Computed values

According to r2SCAN with a full core hole, an O atom (neighbours Zn at 2.05 Å (which has 4 O), In at 2.13 Å (5 O), In at 2.13 Å (5 O), In at 2.14 Å (6 O); 2.67 Å from the defect) at an O vacancy (charge 0; the missing O was bonded to 3 In and 1 Zn; nearest metals Zn at 1.9 Å, In at 2.1 Å, In at 2.2 Å, In at 2.7 Å and Zn at 3.3 Å) in amorphous In-Zn oxide (In:Zn = 1:1) (1 eV broadening, energy scale calibrated to ZnO's measured peak) (remark: not checked against measurements; a learned potential made the glass; the structure isn't a minimum in HSE06; it may ionize in a larger cell) has a σ_peak (O K-edge absorption, 1st of 2 peaks) of 1.02 Mb and an O K-edge absorption cross section at the 2nd of 2 peaks of 0.33 Mb.

At the r2SCAN with half a core hole level, an O atom (neighbours Zn at 1.90 Å (which has 4 O), Zn at 1.90 Å (4 O), In at 2.10 Å (5 O)) in amorphous mixed oxide of indium, gallium and zinc in the atomic proportions 1:1:4 (melt-quench model no. 1, without defects, 1 eV smearing, energy calibration from the experimental ZnO peak position) (remark: not checked against measurements; a learned potential made the glass) shows a σ_peak (O K-edge absorption, 1st of 5 peaks) of 0.78 Mb, an O K-edge absorption cross section at the 2nd of 5 peaks of 0.84 Mb, a σ_peak (O K-edge XAS, peak 3 of 5) of 0.94 Mb, a σ_abs at the 4th of 5 O K-edge maxima of 0.89 Mb and a σ_abs at the 5th of 5 O K-edge maxima of 0.50 Mb.

At the r2SCAN with half a core hole level, an O atom (neighbours Ga at 1.84 Å (which has 4 O), Ga at 1.92 Å (4 O), In at 2.09 Å (5 O); 2.4 Å from the defect) at an O vacancy (charge +2; the missing O was bonded to 2 In and 1 Ga; nearest metals In at 2.2 Å, In at 2.2 Å, Ga at 2.3 Å, Ga at 3.5 Å and Ga at 3.5 Å) in amorphous In-Ga oxide (In:Ga = 1:1) (1 eV broadening, energy scale calibrated to ZnO's measured peak) (remark: not checked against measurements; a learned potential made the glass) shows a σ_peak (O K-edge absorption, 1st of 3 peaks) of 1.12 Mb, an O K-edge absorption cross section at the 2nd of 3 peaks of 0.94 Mb and a σ_peak (O K-edge XAS, peak 3 of 3) of 0.93 Mb.

According to LAK with a full core hole on r2SCAN geometries, an O atom (neighbours Ga at 1.81 Å (which has 4 O), Zn at 1.90 Å (5 O), In at 2.23 Å (6 O); 3.4 Å from the defect) at an O vacancy (charge 0; the missing O was bonded to 2 In and 1 Ga; nearest metals In at 1.7 Å, In at 2.3 Å, Ga at 2.4 Å, Ga at 3.1 Å and Zn at 3.5 Å) in amorphous In-Ga-Zn oxide (In:Ga:Zn = 3:1:2) (1 eV broadening, energy scale calibrated to ZnO's measured peak) (remark: not checked against measurements; a learned potential made the glass; it may ionize in a larger cell) has a σ_peak (O K-edge absorption, 1st of 3 peaks) of 0.85 Mb, an O K-edge absorption cross section at the 2nd of 3 peaks of 0.83 Mb and a σ_peak (O K-edge XAS, peak 3 of 3) of 0.45 Mb.

According to r2SCAN with half a core hole, the mean spectrum of 8 random O atoms in amorphous mixed oxide of indium, gallium and zinc in the atomic proportions 4:2:3 (melt-quench model no. 2, without defects, 1 eV smearing, energy calibration from the experimental ZnO peak position) (remark: not checked against measurements; a learned potential made the glass) has a σ_peak (O K-edge absorption, 1st of 2 peaks) of 0.88 Mb and an O K-edge absorption cross section at the 2nd of 2 peaks of 0.88 Mb.

According to r2SCAN with half a core hole, an O atom (neighbours Zn at 2.00 Å (which has 4 O), In at 2.15 Å (6 O), In at 2.16 Å (6 O), In at 2.20 Å (6 O)) in amorphous InGaZnO4 (melt-quench model no. 2, without defects, 1 eV smearing, energy calibration from the experimental ZnO peak position) (remark: not checked against measurements; a learned potential made the glass) has a σ_peak (O K-edge absorption, 1st of 4 peaks) of 1.00 Mb, an O K-edge absorption cross section at the 2nd of 4 peaks of 0.84 Mb, a σ_peak (O K-edge XAS, peak 3 of 4) of 0.87 Mb and a σ_abs at the 4th of 4 O K-edge maxima of 1.00 Mb.

According to LAK with a full core hole on r2SCAN geometries, an O atom (neighbours Zn at 2.01 Å (which has 4 O), Zn at 2.04 Å (4 O), In at 2.09 Å (5 O), In at 2.12 Å (6 O)) in amorphous In-Ga-Zn oxide (In:Ga:Zn = 5:1:6) (defect-free, quenched sample 4, 1 eV broadening, energy scale calibrated to ZnO's measured peak) (remark: not checked against measurements; a learned potential made the glass) has a σ_peak (O K-edge absorption, 1st of 3 peaks) of 0.94 Mb, an O K-edge absorption cross section at the 2nd of 3 peaks of 0.68 Mb and a σ_peak (O K-edge XAS, peak 3 of 3) of 0.44 Mb.

According to LAK with a full core hole on r2SCAN geometries, an O atom (of a hydroxyl; neighbours Ga at 1.99 Å (which has 4 O), In at 2.24 Å (6 O), In at 2.25 Å (6 O); H at 0.988 Å; 0.99 Å from the defect) at interstitial H (charge +1; as a hydroxyl; nearest metals In at 2.6 Å, Ga at 2.6 Å, In at 2.7 Å, Ga at 2.7 Å and Ga at 3.0 Å) in amorphous mixed oxide of indium, gallium and zinc in the atomic proportions 2:2:1 (broadened by 1 eV, energy scale aligned to the experimental peak of ZnO) (remark: not checked against measurements; a learned potential made the glass) has a σ_peak (O K-edge absorption, 1st of 2 peaks) of 1.26 Mb and an O K-edge absorption cross section at the 2nd of 2 peaks of 1.03 Mb.

At the LAK with a full core hole on r2SCAN geometries level, an O atom (neighbours Ga at 1.87 Å (which has 4 O), In at 2.09 Å (5 O), In at 2.10 Å (4 O); 2.35 Å from the defect) at an O vacancy (charge 0; the missing O was bonded to 3 In; nearest metals In at 1.7 Å, In at 2.1 Å, In at 2.1 Å, In at 3.1 Å and In at 3.6 Å) in amorphous mixed oxide of indium, gallium and zinc in the atomic proportions 10:1:1 (broadened by 1 eV, energy scale aligned to the experimental peak of ZnO) (remark: not checked against measurements; a learned potential made the glass) shows a X-ray absorption cross section at the single peak of the oxygen K edge of 0.96 Mb.

At the LAK with a full core hole on r2SCAN geometries level, an O atom (neighbours Zn at 2.00 Å (which has 4 O), In at 2.11 Å (5 O), In at 2.36 Å (5 O), In at 2.41 Å (5 O)) in amorphous mixed oxide of indium, gallium and zinc in the atomic proportions 4:1:1 (melt-quench model no. 3, without defects, 1 eV smearing, energy calibration from the experimental ZnO peak position) (remark: not checked against measurements; a learned potential made the glass) shows a σ_peak (O K-edge absorption, 1st of 2 peaks) of 1.26 Mb and an O K-edge absorption cross section at the 2nd of 2 peaks of 0.71 Mb.

At the LAK with a full core hole on r2SCAN geometries level, an O atom (neighbours Ga at 1.81 Å (which has 4 O), In at 2.11 Å (5 O), In at 2.34 Å (5 O); 2.06 Å from the defect) at an O vacancy (charge +2; the missing O was bonded to 1 In, 1 Ga and 1 Zn; nearest metals Zn at 1.7 Å, Ga at 2.0 Å, In at 2.3 Å, Ga at 2.6 Å and Ga at 2.8 Å) in amorphous In-Ga-Zn oxide (In:Ga:Zn = 1:3:2) (1 eV broadening, energy scale calibrated to ZnO's measured peak) (remark: not checked against measurements; a learned potential made the glass) shows a σ_peak (O K-edge absorption, 1st of 3 peaks) of 1.07 Mb, an O K-edge absorption cross section at the 2nd of 3 peaks of 0.76 Mb and a σ_peak (O K-edge XAS, peak 3 of 3) of 0.37 Mb.

According to r2SCAN with half a core hole, an O atom (neighbours Ga at 1.92 Å (which has 5 O), Ga at 1.95 Å (5 O), In at 2.11 Å (5 O)) in amorphous In-Ga-O with In:Ga = 3:1 (melt-quench model no. 1, without defects, 1 eV smearing, energy calibration from the experimental ZnO peak position) (remark: not checked against measurements; a learned potential made the glass) has a σ_peak (O K-edge absorption, 1st of 3 peaks) of 1.06 Mb, an O K-edge absorption cross section at the 2nd of 3 peaks of 0.63 Mb and a σ_peak (O K-edge XAS, peak 3 of 3) of 0.87 Mb.